Formula; Case; Functional; Remark; Thermochemical threshold energy at 0 K [eV]
the gas-phase dissociative ionization e⁻ + Mg(tBu)Cl → Mg(tBu)⁺ + Cl + 2 e⁻; -; r2SCAN-D4//ωB97X-D3(BJ); not checked against measurements; 11.01
gas-phase DEA channel ZrF(OH)3 + e⁻ → ZrF(OH)2 + OH⁻; -; r2SCAN-D4//ωB97X-D3(BJ); not checked against measurements; 3.69
the gas-phase ion-pair formation e⁻ + SiCl2(thf) → SiCl2⁻ + THF⁺ + e⁻; thf: tetrahydrofuran; ωB97M-V//ωB97X-D3(BJ); not checked against measurements; 8.96
gas-phase dissociative ionization e⁻ + As(iPr)Cl2 → AsCl2 + iPr⁺ + 2 e⁻; -; PBE0-D3(BJ)//ωB97X-D3(BJ); not checked against measurements; 9.78
formation of the N(OH)⁺/O⁻ ion pair in electron collisions with free HONO molecules; parent molecule: nitrous acid; r2SCAN-D4//ωB97X-D3(BJ); not checked against measurements; 13.86
gas-phase dissociative electron attachment e⁻ + MoCpMe(CO) → MoCp(CO) + CH3⁻; -; r2SCAN-D4//ωB97X-D3(BJ); "not checked against measurements; a ground state's spin is unsure"; 2.51
electron-impact fragmentation of YCl3(PH3) gas into the anion YCl3⁻ and the cation PH3⁺; -; PBE0-D3(BJ)//ωB97X-D3(BJ); not checked against measurements; 9.05
Cl-loss channel forming TiH3⁻ in DEA to gaseous TiH3Cl; -; PBE0-D3(BJ)//ωB97X-D3(BJ); not checked against measurements; 3.21
gas-phase dissociative ionization e⁻ + B(vinyl)2 → B(vinyl)⁺ + C2H3 + 2 e⁻; -; ωB97M-V//ωB97X-D3(BJ); not checked against measurements; 12.57
dissociative electron ionisation of an isolated CH3CF2 molecule into CH3CF⁺, atomic fluorine and 2 outgoing electrons; parent molecule: 1,1-difluoroethyl radical; PBE0-D3(BJ)//ωB97X-D3(BJ); not checked against measurements; 13.56
gas-phase dissociative ionization e⁻ + GaMeI → GaI⁺ + CH3 + 2 e⁻; -; B2GP-PLYP-D3(BJ)//ωB97X-D3(BJ); not checked against measurements; 9.92
dissociative electron ionisation of an isolated BrF5 molecule into BrF4⁺, atomic fluorine and 2 outgoing electrons; -; r2SCAN-D4//ωB97X-D3(BJ); not checked against measurements; 13.36
dissociative electron ionisation of an isolated GaFBr2 molecule into GaBr2⁺, atomic fluorine and 2 outgoing electrons; -; ωB97M-V//ωB97X-D3(BJ); not checked against measurements; 12.90
gas-phase ion-pair formation e⁻ + IrMeF → IrMe⁺ + F⁻ + e⁻; -; B2GP-PLYP-D3(BJ)//ωB97X-D3(BJ); "not checked against measurements; a ground state's spin is unsure"; 8.99
gas-phase dissociative ionization e⁻ + PdMe2 → PdMe⁺ + CH3 + 2 e⁻; -; PBE0-D3(BJ)//ωB97X-D3(BJ); not checked against measurements; 10.08
the gas-phase dissociative ionization e⁻ + BH3(NCMe) → BH3 + MeCN⁺ + 2 e⁻; NCMe: acetonitrile; PBE0-D3(BJ)//ωB97X-D3(BJ); not checked against measurements; 12.84
gas-phase dissociative electron attachment e⁻ + GeCl3(SMe) → GeCl2(SMe) + Cl⁻; -; ωB97M-V//ωB97X-D3(BJ); not checked against measurements; 0.21
H⁺ fragment ion production via e⁻ + SeHCl → SeCl + H⁺ + 2e⁻ in the gas phase; -; B2GP-PLYP-D3(BJ)//ωB97X-D3(BJ); not checked against measurements; 16.48
gas-phase dissociative ionization e⁻ + HfF(NMe2) → HfF + NMe2⁺ + 2 e⁻; -; CCSD(T)//ωB97X-D3(BJ); "not checked against measurements; a ground state's spin is unsure; the ion is taken intact, though it has a lower isomer"; 12.93
gas-phase dissociative electron attachment e⁻ + In(Me-amd) → In + Me-amd⁻; Me-amd: N,N'-dimethylacetamidinato; ωB97M-V//ωB97X-D3(BJ); not checked against measurements; 1.53
Cl-loss channel forming ZrF⁻ in DEA to gaseous ZrFCl; -; B2GP-PLYP-D3(BJ)//ωB97X-D3(BJ); "not checked against measurements; spin-contaminated"; 4.50
gas-phase dissociative electron attachment e⁻ + HNsBu2 → CH3CHNHCH(CH3)CH2CH3 + C2H5⁻; parent molecule: di-sec-butylamine; ωB97M-V//ωB97X-D3(BJ); not checked against measurements; 3.57
the gas-phase ion-pair formation e⁻ + SiH(OH)3 → SiH(OH)2⁺ + OH⁻ + e⁻; -; ωB97M-V//ωB97X-D3(BJ); not checked against measurements; 10.82
gas-phase dissociative ionization e⁻ + Nb(NtBu)(NEt2) → Nb(NEt2) + NtBu⁺ (rearranged) + 2 e⁻; -; PBE0-D3(BJ)//ωB97X-D3(BJ); "not checked against measurements; a ground state's spin is unsure"; 10.84
the gas-phase ion-pair formation e⁻ + (SiCl3)2O → SiCl3OSiCl2⁺ (rearranged) + Cl⁻ + e⁻; parent molecule: hexachlorodisiloxane; r2SCAN-D4//ωB97X-D3(BJ); not checked against measurements; 8.35
gas-phase dissociative ionization e⁻ + CH2(SiMe3)2 → CH2SiMe3 + SiMe3⁺ + 2 e⁻; parent molecule: bis(trimethylsilyl)methane; CCSD(T)//ωB97X-D3(BJ); not checked against measurements; 10.21
Cl-loss channel forming SrCl⁻ in DEA to gaseous SrCl2; -; CCSD(T)//ωB97X-D3(BJ); not checked against measurements; 3.61
the gas-phase dissociative ionization e⁻ + GeMe2Cl2 → GeMeCl2 + CH3⁺ + 2 e⁻; -; ωB97M-V//ωB97X-D3(BJ); not checked against measurements; 13.11
gas-phase dissociative attachment (e + C2F3 → CF + CF2⁻); parent molecule: trifluorovinyl radical; B2GP-PLYP-D3(BJ)//ωB97X-D3(BJ); not checked against measurements; 2.56
gas-phase dissociative ionization e⁻ + PH(iPr) → PH + iPr⁺ + 2 e⁻; -; ωB97M-V//ωB97X-D3(BJ); not checked against measurements; 9.93
gas-phase dissociative ionization e⁻ + BeMe → Be + CH3⁺ + 2 e⁻; -; PBE0-D3(BJ)//ωB97X-D3(BJ); not checked against measurements; 12.37
the gas-phase dissociative ionization e⁻ + Cu(nacnac)(PH3) → Cu(nacnac)⁺ + PH3 + 2 e⁻; nacnac: N,N'-dimethyl-2,4-pentanediiminato; B2GP-PLYP-D3(BJ)//ωB97X-D3(BJ); "not checked against measurements; spin-contaminated"; 8.08